{"compound": "BaBi2V4O16", "space_group": "P-3", "method": "r2SCAN+rVV10", "shear modulus of elasticity [GPa]": 21, "modulus of elasticity [GPa]": 53}